Within rev-vdW-DF2 on r2SCAN+rVV10 geometries, the reaction P-O + H2O → P-OH + H-O of one molecule with one P-O bond in amorphous Si₂₈B₆P₄O₇₅ (BPSG, 3 B : 2 P : 14 Si) (for one 1.58 Å P–O bond chosen for a low-energy transition state, attacked P bonded to 4 O, leaving O bonded to 1 P and 1 Si with a bond angle of 131°) (remark: not checked against measurements; the glass is a bond-switching model; other bonds change too) is found to have a reactant complex energy with respect to the isolated molecule and the empty glass of -0.41 eV.
the gas-phase ligand exchange Si(CH3)3(N(CH3)2) + SiH3N(CH3)2 → Si(CH3)2(N(CH3)2)2 + SiH3CH3 was studied in PW6B95-D3(BJ)//ωB97X-D3(BJ) (remark: not checked against measurements), where its enthalpy change from reactants to products at 298 K equals -20.1 kJ/mol.
an isolated H⁰–Mn⁰ atom pair (ΔE = E_pair − ΣE_atom, lowest electronic state identified) was studied in scalar-relativistic PBE0 (remark: not checked against measurements), where its interatomic potential energy U(r) at r = 0.05 Å equals 5047.2 eV, its interatomic potential energy U(r) at r = 0.07 Å equals 3203.5 eV, its interatomic potential energy U(r) at r = 0.1 Å equals 1902.5 eV, its interatomic potential energy U(r) at r = 0.125 Å equals 1345.9 eV, its interatomic potential energy U(r) at r = 0.15 Å equals 1002.4 eV and its interatomic potential energy U(r) at r = 0.2 Å equals 608.4 eV.
Within LAK on r2SCAN geometries, an O atom (bonded to 1 In, 1 Ga and 2 Zn; 3.02 Å from the defect) at interstitial H (charge -1; as a hydroxyl; nearest metals In at 2.5 Å, In at 2.6 Å, In at 2.8 Å, Zn at 2.8 Å and Ga at 3.0 Å) in amorphous In-Ga-Zn-O (In:Ga:Zn = 1:1:2) (remark: such values missed their lab check; a learned potential made the glass; metals trap two of the electrons, and in HSE06 such forms are almost never as stable as charge +1; includes a lasting rearrangement of the glass) is found to have an electric quadrupole coupling constant C_Q of the O-17 nucleus of -1.12 MHz.
Within r2SCAN+rVV10, the reaction Hf* + NMe3(g) → Hf(NMe3)* at a top Hf atom (originally bonded to 4 O and 3 Cl) on chlorinated monoclinic HfO2(-111), with 9.2 Cl per nm² (1.31 nm² cell) (remark: not checked against measurements; includes the strain of a crowded layer; may include a rearrangement of the surface) is found to have a ligand uptake energy (negative = exothermic) of -1.40 eV.
Tl substituting for Si at an intrinsic stacking fault (ISF) on (111) in SiC (silicon carbide) (F4̄3m) (charge state -1, relative to its bulk site on the lower-energy side of the polar fault) was studied in r2SCAN (VASP) (remark: not checked against measurements; uncertain by about 0.01 eV from the potential step across the fault), where its segregation energy in a hexagonally stacked layer 0.3 Å from the fault centre towards the cation face equals 0.098 eV, its site energy at 2.2 Å from the fault center toward the anion face (hexagonal stacking) equals -0.032 eV, its site energy ΔE in a cubic stacking environment, 2.8 Å from the centre of the planar defect towards the cation-terminated face equals 0.264 eV, its site energy at 4.7 Å from the fault center toward the anion face (cubic stacking) equals -0.006 eV and its site energy at 12.3 Å from the fault center toward the anion face (cubic stacking) equals -0.001 eV.
gaseous Si3Cl8 (name: octachlorotrisilane) was studied in binary-encounter-Bethe (BEB) theory on Hartree-Fock orbitals with an ωB97M-V threshold (remark: not checked against measurements), where its Maxwellian electron-impact ionization rate coefficient at Te = 2 eV equals 3.9e-16 m³/s, its Maxwellian electron-impact ionization rate coefficient at Te = 3 eV equals 4.1e-15 m³/s, its Maxwellian electron-impact ionization rate coefficient at Te = 5 eV equals 3.3e-14 m³/s and its Maxwellian electron-impact ionization rate coefficient at Te = 10 eV equals 2e-13 m³/s.
Si dangling bond with two N and one O back bonds near the Si(001)/Si₄O₅N₂ interface (4.1 Å into the amorphous Si4O5N2 from interface 1, total charge 0, reaction: Si-H + H′2 → Si-H′ + HH′) was studied in RPBE (remark: one path at one site in one model; not checked against measurements), where its ΔEIS relative to a lone neutral passivated DB and H₂ gas equals 0.37 eV, its E(TS) w.r.t. isolated passivated site (q = 0) + gas-phase H₂ equals 2.24 eV and its ΔE of the final state (reference: passivated site alone at q = 0 and free H₂) equals -0.85 eV.
Within TASK, Cr3Si-type triniobium aluminide (remark: not checked against measurements; the lattice has imaginary phonons at 295 K in one or more functionals) is found to have a Fermi surface area (both spin channels included) of 38.6 Å⁻², an average carrier speed at the Fermi level of 3.26 ×10⁵ m/s and a N(EF) of 1.51 states/(eV atom).
Within scalar-relativistic ωB97M-V, an isolated H⁰–Al⁰ atom pair (lowest state found, impact parameter b = 0, vs. Ecm) (remark: not checked against measurements) is found to have an apsis of the collision at 1 eV of 1.071 Å, an apsis of the collision at 3 eV of 0.995 Å, an apsis of the collision at 10 eV of 0.835 Å, an apsis of the collision at 30 eV of 0.620 Å, an apsis of the collision at 100 eV of 0.3641 Å and an apsis of the collision at 300 eV of 0.2121 Å.
The reaction Al(CH3)3(g) → Al(CH3)2* + CH3* (dissociative adsorption; Al(CH3)2 goes to the Ga atom and CH3 to the As atom) at two top atoms that surface each other across a trough (bare Ga and bare As) on bare GaAs(110) surface (1.35 nm² simulation cell) was studied in transition-state theory on HSE06-D3(BJ)//r2SCAN+rVV10 (remark: r2SCAN+rVV10 missed its lab check on barriers), where its log10 k_ads→TS (k in s⁻¹) at 400 °C equals -4.6, its log10 k_ads→TS (k in s⁻¹) at 550 °C equals -1.3 and its log10 k_ads→TS (k in s⁻¹) at 700 °C equals 1.0.
An O atom (bonded to 1 In and 2 Ga; 2.45 Å from the defect) at interstitial H (charge -1; as H on metal; nearest metals Zn at 1.6 Å, Ga at 1.9 Å, Zn at 2.3 Å, Ga at 2.8 Å and Ga at 3.0 Å) in amorphous In-Ga-Zn-O (In:Ga:Zn = 2:3:1) was studied in r2SCAN meta-GGA (remark: such values missed their lab check; a learned potential made the glass; usually not the lowest form at this charge), where its electric quadrupole coupling constant C_Q of the O-17 nucleus equals 5.52 MHz and its quadrupole asymmetry parameter η equals 0.38.